TaN [P-62m], interstitial I, I takes a site of N and pushes that atom out, under 1 bar each of HI and H2, if no compound forms / r2SCAN (remark: not checked against measurements; the small cell strains the interstitial, raising its energy) / common logarithm of the equilibrium I-to-host atom ratio in solid solution at 100 °C: -180.9 / common logarithm of the equilibrium I-to-host atom ratio in solid solution at 400 °C: -102.8 / common logarithm of the equilibrium I-to-host atom ratio in solid solution at 800 °C: -66.5
Al3Ni2 [No. 164], I interstitial defect (I_i), I pushes one Al aside and takes its lattice position, HI/H2 atmosphere at 1 bar of each gas, barring compound formation / RPBE on rescaled r2SCAN geometries (remark: not checked against measurements; the lowest interstitial has a host atom off its site, which may take a high barrier to reach; in the undisturbed crystal it would dissolve less, bind to vacancies much more strongly and perhaps move faster) / common logarithm of the equilibrium I-to-host atom ratio in solid solution at 100 °C: -65.0 / common logarithm of the equilibrium I-to-host atom ratio in solid solution at 400 °C: -38.1 / common logarithm of the equilibrium I-to-host atom ratio in solid solution at 800 °C: -25.5